Calculated properties

When trigonal Ag₂AuCl₃ (space group #164) is calculated with PBEsol, the calculated band gap is 0.00 eV.
When orthorhombic ordered VS₁.₅Te₀.₅ (space group #44) is calculated with r2SCAN+rVV10, the calculated band gap is 0.00 eV.
We ran r2SCAN+rVV10 on orthorhombic HfMoN₂ (space group #25) (using the WMoN₂ cell parameters) and found that its calculated band gap is 0.00 eV.
We ran HSE06@PBE on monoclinic ordered Sn₀.₆₂₅Ge₀.₃₇₅O (space group #8) and found that its calculated band gap is 1.41 eV.
We ran r²SCAN on tetragonal ordered Sc₀.₅In₀.₅N (space group #123) (-0.5% strain applied along the [001] axis) and found that its calculated band gap is 1.00 eV.
We ran PBE0@PBE on hexagonal InGaO3 (space group P63/mmc) (-1.5% uniaxial strain along [0001]) and found that its calculated band gap is 3.90 eV. In experiments on unstrained InGaO3 (β-Ga2O3 type, C2/m), the band gap is 3.3 eV (approximate).
We ran vdW-DF2 on cubic yttrium monoselenide (space group #225) (using the YS cell parameters) and found that its calculated band gap is 0.00 eV. Experiment gives unstrained YSe (Fm-3m) a band gap of 0 eV (a metal, no gap).
We ran r²SCAN on monoclinic HfSnS₂Se₂ (space group #8) (biaxially strained by +2.4% in the (001) plane, cell otherwise fixed) and found that its calculated band gap is 0.15 eV.
We ran r2SCANh on tetragonal Sr₂HfPbO₆ (space group #83) and found that its calculated band gap is 2.73 eV.
When tetragonal PbHfO₂S (space group #123) is calculated with PBEsol, the calculated band gap is 1.37 eV.
When trigonal ordered Ga₀.₅Al₀.₅N (space group #156) (biaxially strained by +2% in the (11-20) plane, cell otherwise fixed) is calculated with GW (G0W0 from PBE), the calculated band gap is 3.84 eV.
When trigonal TaMoC₂ (space group #164) (using the TaNbC₂ cell parameters) is calculated with LDA, the calculated band gap is 0.00 eV.